DFT results

| compound | case | functional | remark | result |
|---|---|---|---|---|
| Si–Si bond-breaking reaction between OH⁻ and Si(OH)3-Si(GeH3)3, a cluster model for SiGe, in water | 3 added explicit waters, c(etchant) = 1 mol/L, along the associative path | r2SCAN-D4/SMD//B3LYP-D4 | this method missed its lab check | relative Gibbs energy of the pre-reactive complex (25 °C, separated reactants as zero) -25.3 kJ mol⁻¹; Gibbs free energy of the first transition state (Si-O bond formation and H transfer) relative to the separated reactants at 25 °C 33.3 kJ mol⁻¹; ΔG(INT1, adduct) at 25 °C relative to separated reactants 8.4 kJ mol⁻¹; ΔG(IM2) relative to isolated reactants (bond cleaved, new group on central atom, T = 25 °C) -49.5 kJ mol⁻¹; TS3 free energy referenced to the free reactants (H transfer, 25 °C) -40.2 kJ mol⁻¹; G_rel of the product complex (25 °C, reference: infinitely separated reactants) -100.8 kJ mol⁻¹ |
| aqueous cleavage of the In-O bond of In(OH)2(H2O)-OGa(OH)2(H2O) (a cluster model of an oxide of In, Ga, Zn or Sn, such as IGZO or ITO) by oxalic acid | 3 added explicit waters, c(etchant) = 1 mol/L, via initial addition of the new group to the metal | ωB97M-V/C-PCM//B3LYP-D4 | this method missed its lab check; includes the metal's uptake of water; the metal may hold too few waters; forms with a further bridge, which can be much lower, were left out | relative Gibbs energy of the pre-reactive complex (25 °C, separated reactants as zero) -71.6 kJ mol⁻¹; Gibbs free energy of the first transition state (In-O bond formation and H transfer) relative to the separated reactants at 25 °C 11.7 kJ mol⁻¹; ΔG of the first intermediate (bond unbroken, new non-aqua ligand on the metal) vs. separated reactants at 25 °C -91.3 kJ mol⁻¹; Gibbs energy of the In–O bond-forming transition state (TS2) at 25 °C measured from the reactants at infinite separation -56.4 kJ mol⁻¹; ΔG(separated reactants → In-O cleavage TS3) at 25 °C -68.0 kJ mol⁻¹ |
| the aqueous cleavage of the Si-O bond of SiF3-OSi(OH)3 (a cluster model of SiO2) by OH⁻ | no further explicit waters, etchant at 1 mol/L, associative path | PBE0-D3(BJ)/SMD//B3LYP-D4 | this method missed its lab check; with so few waters the separated reactants lie too high, so the etchant seems too reactive | relative Gibbs energy of the pre-reactive complex (25 °C, separated reactants as zero) -66.2 kJ mol⁻¹; Gibbs free energy of the first transition state (Si-O bond formation and H transfer) relative to the separated reactants at 25 °C -57.8 kJ mol⁻¹; free energy ΔG of the reaction intermediate referenced to infinitely separated reactants (adduct, 25 °C) -132.2 kJ mol⁻¹; relative Gibbs energy of TS2 (Si-O cleavage and H transfer, 25 °C, separated reactants = 0) -47.7 kJ mol⁻¹; G_rel of the product complex (25 °C, reference: infinitely separated reactants) -97.1 kJ mol⁻¹ |
| aqueous-phase scission of the gallium–phosphorus bond in Ga(OH)2(H2O)-PH2 (a molecular model for GaP) by H3PO4 | 4 added explicit waters, c(etchant) = 1 mol/L, via initial addition of the new group to the metal | r2SCAN-D4/SMD//B3LYP-D4 | this method missed its lab check; includes the metal's uptake of water; the metal may hold too few waters | relative Gibbs energy of the pre-reactive complex (25 °C, separated reactants as zero) -35.6 kJ mol⁻¹; Gibbs free energy of the first transition state (Ga-O bond formation) relative to the separated reactants at 25 °C -4.6 kJ mol⁻¹; ΔG of the first intermediate (bond unbroken, new non-aqua ligand on the metal) vs. separated reactants at 25 °C -45.4 kJ mol⁻¹; Gibbs energy ΔG of transition state 2 (transfer of hydrogen) relative to the infinitely separated reactants at 25 °C 6.6 kJ mol⁻¹; free energy of intermediate 2, with the bond unbroken and a new non-aqua ligand on the metal centre, relative to the isolated reactants at 25 °C -18.1 kJ mol⁻¹; G_rel of the product complex (25 °C, reference: infinitely separated reactants) -40.0 kJ mol⁻¹ |
| Si-Si oxidation in the SiH2F-SiH3 silicon cluster model by H2SO5(aq) | multi-step oxidation pathway, 3 extra explicit waters, 1 mol L⁻¹ pre-associated etchant | ωB97M-V/SMD//B3LYP-D4 | this method missed its lab check | relative Gibbs energy of the pre-reactive complex (25 °C, separated reactants as zero) 26.0 kJ mol⁻¹; Gibbs free energy of the first transition state (Si-O bond formation and H transfer) relative to the separated reactants at 25 °C 79.9 kJ mol⁻¹; free energy ΔG of the reaction intermediate referenced to infinitely separated reactants (adduct, 25 °C) 67.4 kJ mol⁻¹; free energy of the second transition state (formation of the Si-O bond, cleavage of the Si-Si and O-O bonds and 2 hydrogen transfers) with respect to the isolated reactants at 25 °C 91.7 kJ mol⁻¹; G_rel of the product complex (25 °C, reference: infinitely separated reactants) -514.1 kJ mol⁻¹ |
| aqueous-phase silicon–carbon bond oxidation of Si(OSiH3)2(OH)-CH3 (a model cluster for a low-dielectric-constant organosilicate) with H2O2 as the oxidant | 3 additional explicit water molecules, 1 M etchant, stepwise oxidation | r2SCAN-D4/SMD//B3LYP-D4 | this method missed its lab check | relative Gibbs energy of the pre-reactive complex (25 °C, separated reactants as zero) 21.1 kJ mol⁻¹; free energy ΔG of the reaction intermediate referenced to infinitely separated reactants (adduct, 25 °C) 92.0 kJ mol⁻¹; ΔG‡_TS2 vs. infinitely separated reactants, C-O formation, Si-C and O-O scission, H transfer, 25 °C 123.7 kJ mol⁻¹; G_rel of the product complex (25 °C, reference: infinitely separated reactants) -307.5 kJ mol⁻¹ |
| Si–N bond hydrolysis of the Si₃N₄ cluster model Si(NHSiH3)2(OH)–NHSiH3 in water, assisted by CH₃COOH | 3 added explicit waters, c(etchant) = 1 mol/L, along the associative path | ωB97M-V/C-PCM//B3LYP-D4 | this method missed its lab check | relative Gibbs energy of the pre-reactive complex (25 °C, separated reactants as zero) 21.5 kJ mol⁻¹; Gibbs free energy of the first transition state (Si-O bond formation and H transfer) relative to the separated reactants at 25 °C 70.1 kJ mol⁻¹; free energy ΔG of the reaction intermediate referenced to infinitely separated reactants (adduct, 25 °C) 34.1 kJ mol⁻¹; G_rel of the product complex (25 °C, reference: infinitely separated reactants) -0.4 kJ mol⁻¹ |
| Si-Cl cleavage reaction between the HF2⁻ anion and halogen-etched silicon in aqueous media (cluster model: Si(SiH3)3-Cl) | 6 added explicit waters, c(etchant) = 1 mol/L, along the associative path | ωB97M-V/C-PCM//B3LYP-D4 | this method missed its lab check | relative Gibbs energy of the pre-reactive complex (25 °C, separated reactants as zero) 22.2 kJ mol⁻¹; free energy ΔG of the reaction intermediate referenced to infinitely separated reactants (adduct, 25 °C) -5.7 kJ mol⁻¹; G_rel of the product complex (25 °C, reference: infinitely separated reactants) -23.0 kJ mol⁻¹ |